Computed values

Crystal; System; Method; Remark; Result
a C vacancy near the interface of SiO2 on 4H-SiC(11-20); 0.8 Å into the 4H-SiC from interface 2, at a site bonded to 1 O + 3 Si; HSE06; one site in one model; "M_tot (spin) for charge state -2 0.00 μ_B; minimum cross-vacancy O-Si distance, q = -2 1.79 Å"
Si dangling bond (backed by two Si and one Ge) with added F near the interface of HfO2/SiO2 on Si0.75Ge0.25(001) strained to Si; 0.5 Å beneath interface 1 in Si₀.₇₅Ge₀.₂₅, upper (001) Si₀.₇₅Ge₀.₂₅–SiO₂ interface; HSE06; one site in one model; "M_tot (spin) for charge state 0 0.00 μ_B; closest-neighbor bond length of the F atom, to Si, charge state 0 1.609 Å; Q(F) from IAO analysis, charge state 0 -0.54 e"
O vacancy near the amorphous HfO₂/amorphous InGaZnO₄ interface; d = 6.3 Å from interface 1 into a-InGaZnO₄, first shell 2 Ga / 1 In; HSE06; one site in one model; "M_tot (spin) for charge state +1 1 μ_B; minimum cross-vacancy Ga-In distance, q = +1 3.30 Å; max. Hirshfeld spin per atom (Ga, q = +1) 0.38 μ_B"
interstitial O near the interface of Al2O3 on GaN(0001); 3.1 Å into the amorphous Al2O3 from interface 1, the Ga face, (0001), of GaN against Al2O3, bonded to 2 Al + 1 O at charge 0, bonded to 3 Al at charge -2; HSE06; one site in one model; "M_tot (spin) for charge state -2 0.00 μ_B; closest-neighbor bond length of the O atom, to Al, charge state -2 1.719 Å; Q(O) from IAO analysis, charge state -2 -0.91 e"
an O vacancy near the interface of Al2O3 on 4H-SiC(0001); 1.8 Å into the amorphous Al2O3 from interface 2, the C face, (000-1), of 4H-SiC against Al2O3, at a site bonded to 3 Al; HSE06; one site in one model; "M_tot (spin) for charge state -2 0.00 μ_B; d_min(Al–Al) across the vacancy, q = -2 2.49 Å"
O vacancy with 2 N replacing 2 neighboring O near the a-SiO₂/a-InGaZnO₄ interface (model 2); within non-crystalline InGaZnO₄, 0.5 Å from interface no. 2; HSE06; "one site in one model; the defect moves or rebonds away from this site"; "M_tot (spin) for charge state -1 1 μ_B; max. Hirshfeld spin per atom (N, q = -1) 0.77 μ_B"
single N atom on a pristine freestanding 1H-MoS₂ monolayer; where the atom lands; RPBE-D3(0) on r2SCAN+rVV10 geometries; -; total spin magnetic moment 1 μ_B
freestanding 2H-phase MoS₂ monolayer with one Mo atom replaced by Re under 2% in-plane biaxial compression; -; HSE06; such sites, shapes and spins missed their lab check; "total spin magnetisation (q = -1) 0.0 μ_B; separation between the Re atom and its closest neighbour, S, for q = -1 2.32 Å; Bader charge of Re for the defect in charge state -1 0.97 e"
H_i near the a-Al₂O₃/a-InGaZnO₄ interface; z = 4.5 Å into a-InGaZnO₄ (z = 0 at interface 1), nearest bonded atoms 1 O at q = +1 and 1 Ga at q = -1; HSE06; one site in one model; "M_tot (spin) for charge state -1 0.00 μ_B; closest-neighbor bond length of the H atom, to Ga, charge state -1 1.574 Å; Q(H) from IAO analysis, charge state -1 -0.28 e"
single Se atom on freestanding 1L h-BN with one V_N defect; penetration transition state, optimized defect has two distinct faces, one denoted upper; rev-vdW-DF2 on r2SCAN+rVV10 geometries; -; total spin magnetic moment 1 μ_B
Si dangling bond (backed by two N and one O) with added Br near the interface of SiO2 on Si3N4; within non-crystalline Si₃N₄, 0.7 Å from interface no. 2; HSE06; one site in one model; "M_tot (spin) for charge state 0 0.00 μ_B; closest-neighbor bond length of the Br atom, to Si, charge state 0 2.194 Å; Q(Br) from IAO analysis, charge state 0 -0.18 e"
Rh on Mo's site in free-standing monolayer 2H-MoSe2; -; HSE06; such sites, shapes and spins missed their lab check; "total spin magnetisation (q = +2) 1 μ_B; separation between the Rh atom and its closest neighbour, Se, for q = +2 2.44 Å; Bader charge of Rh for the defect in charge state +2 0.07 e; separation between the Rh atom and its closest neighbour, Se, for q = +1 2.42 Å; Bader charge of Rh for the defect in charge state +1 0.07 e; separation between the Rh atom and its closest neighbour, Se, for q = 0 2.43 Å"
one Ar atom on free-standing graphene with a single C vacancy; at the transition state for passing through; HSE06-D3(BJ) on r2SCAN+rVV10 geometries; -; total spin magnetic moment 2 μ_B
Ti replacing In, plus added H, near the interface of an amorphous Al₂O₃ layer on amorphous In₃GaZn₂O₈; within non-crystalline In₃GaZn₂O₈, 2.3 Å from interface no. 1; HSE06; one site in one model; M_tot (spin) for charge state +2 0.00 μ_B
nitrogen-decorated oxygen vacancy close to the a-Al₂O₃/bixbyite-In₂O₃(001) interface; within non-crystalline Al₂O₃, 5.2 Å from interface no. 1; HSE06; one site in one model; "M_tot (spin) for charge state +3 2 μ_B; closest-neighbor bond length of the N atom, to O, charge state +3 1.248 Å; Q(N) from IAO analysis, charge state +3 -0.03 e; max. Hirshfeld spin per atom (N, q = +3) 1.23 μ_B"
one N atom on free-standing pristine hexagonal bilayer SiO2; at its deepest site; RPBE-D3(0) on r2SCAN+rVV10 geometries; a lower state that displaces an atom of the sheet isn't counted; total spin magnetic moment 3 μ_B
missing O atom with 2 H atoms added, near the boundary of amorphous Al₂O₃ on amorphous SiO₂; within non-crystalline Al₂O₃, 0.6 Å from interface no. 1; HSE06; one site in one model; "M_tot (spin) for charge state +1 1 μ_B; max. Hirshfeld spin per atom (Al, q = +1) 0.39 μ_B"
O dangling bond (backed by three Hf) with added H near the interface of amorphous HfO2 on monolayer MoS2; within non-crystalline HfO₂, 2.0 Å from interface no. 1; HSE06+D3(BJ); one site in one model; M_tot (spin) for charge state 0 0.00 μ_B
V_N near the Al₀.₂₅Ga₀.₇₅N/GaN(0001) interface, with the Al₀.₂₅Ga₀.₇₅N pseudomorphic; 1.6 Å into the Al0.25Ga0.75N from interface 2, the N face, (000-1), of GaN against Al0.25Ga0.75N, at a site bonded to 1 Al + 3 Ga; HSE06; one site in one model; "M_tot (spin) for charge state -1 0.00 μ_B; d_min(Ga–Ga) across the vacancy, q = -1 2.68 Å"
an As dangling bond (backed by one Al, one Ga and one In) with added Cl near the interface of Al2O3 on As-terminated In0.5Ga0.5As(001); 0.8 Å into the In0.5Ga0.5As from interface 2, the lower As-terminated (001) face of In0.5Ga0.5As against Al2O3; HSE06; one site in one model; "M_tot (spin) for charge state 0 0.00 μ_B; closest-neighbor bond length of the Cl atom, to As, charge state 0 2.267 Å; Q(Cl) from IAO analysis, charge state 0 -0.18 e"
C on Se's site in free-standing monolayer GaSe; -; HSE06; such sites, shapes and spins missed their lab check; "total spin magnetisation (q = -2) 0.0 μ_B; separation between the C atom and its closest neighbour, Ga, for q = -2 1.93 Å; Bader charge of C for the defect in charge state -2 -1.44 e"
O vacancy near the amorphous HfO₂/amorphous InGa₃Zn₂O₈ interface; d = 2.5 Å from interface 1 into a-InGa₃Zn₂O₈, first shell 2 Ga / 1 In; HSE06; one site in one model; "M_tot (spin) for charge state +2 0.00 μ_B; minimum cross-vacancy Ga-In distance, q = +2 3.41 Å"
an extra La atom in hydrogenated amorphous silicon, with 10% H; charge +1, mean over cells; r2SCAN; a learned potential made the glass; "total spin moment at the initial state (IS) of the hop 0 μ_B; dNN(La) in the initial state of migration 2.74 Å; elastic strain energy of the glass network at the start of migration 0.82 eV"
one Br atom on free-standing monovacancy (V_C) graphene; at the saddle point for passage through the sheet; r2SCAN+rVV10; -; total spin magnetic moment 1 μ_B
one Ru atom inserted into a silicon-rich a-SiN:H network containing 13% hydrogen; charge state +2, averaged over the lowest-energy site in each cell; r2SCAN; the glass is a bond-switching model; total magnetic moment 0 μ_B
O vacancy close to the Ge(001)/GeO₂ interface; at a depth of 2.5 Å in amorphous GeO₂ from interface 2, 2-fold coordinated by Ge; HSE06; one site in one model; "M_tot (spin) for charge state -1 1 μ_B; d_min(Ge–Ge) across the vacancy, q = -1 2.95 Å; max. Hirshfeld spin per atom (Ge, q = -1) 0.31 μ_B"
Mg on Sn's site in free-standing monolayer 1T-SnSe2; -; HSE06; such sites, shapes and spins missed their lab check; "total spin magnetisation (q = +2) 0.0 μ_B; separation between the Mg atom and its closest neighbour, Se, for q = +2 2.63 Å; Bader charge of Mg for the defect in charge state +2 1.65 e; total spin magnetisation (q = +1) 1 μ_B; separation between the Mg atom and its closest neighbour, Se, for q = +1 2.59 Å; Bader charge of Mg for the defect in charge state +1 1.64 e"
an adatom of Si on free-standing monolayer h-BN; -; HSE06; such sites, shapes and spins missed their lab check; "total spin magnetisation (q = +2) 0.0 μ_B; separation between the Si atom and its closest neighbour, N, for q = +2 2.09 Å; Bader charge of Si for the defect in charge state +2 1.52 e; total spin magnetisation (q = +1) 1 μ_B; separation between the Si atom and its closest neighbour, N, for q = +1 2.17 Å; Bader charge of Si for the defect in charge state +1 0.81 e"
Si₂Ge≡Ge• centre near the SiO₂/relaxed Si₀.₂₅Ge₀.₇₅(001) interface; 0.9 angstroms inside the Si₀.₂₅Ge₀.₇₅ from interface 1; HSE06; one site in one model; "M_tot (spin) for charge state 0 1 μ_B; closest-neighbor bond length of the Ge atom, to Si, charge state 0 2.409 Å; Q(Ge) from IAO analysis, charge state 0 -0.12 e; max. Hirshfeld spin per atom (Ge, q = 0) 0.60 μ_B"
a Si dangling bond (backed by three O) near the interface of nitrided SiO2 on Si0.75Ge0.25(110) strained to Si; 6.1 Å into the amorphous SiO2 from interface 1; HSE06; one site in one model; "M_tot (spin) for charge state 0 1 μ_B; closest-neighbor bond length of the Si atom, to O, charge state 0 1.62 Å; Q(Si) from IAO analysis, charge state 0 1.38 e; max. Hirshfeld spin per atom (Si, q = 0) 0.68 μ_B"
near-interface Si dangling bond (back bonds: 2 N, 1 O) in Si₂N₂O on Si(001); within non-crystalline Si₂N₂O, 3.5 Å from interface no. 1; HSE06; one site in one model; "M_tot (spin) for charge state +1 0.00 μ_B; closest-neighbor bond length of the Si atom, to O, charge state +1 1.58 Å; Q(Si) from IAO analysis, charge state +1 1.63 e"
SiO₂ layer on Si(001); Si dangling bond (backed by three Si, a model of the Pb1 centre) with added O near the interface, 0.7 angstroms inside the silicon from interface 2; HSE06; "one site in one model; the passivant also bonds to other atoms; the defect moves or rebonds away from this site"; "M_tot (spin) for charge state +1 0.00 μ_B; closest-neighbor bond length of the O atom, to Si, charge state +1 1.595 Å; Q(O) from IAO analysis, charge state +1 -0.85 e"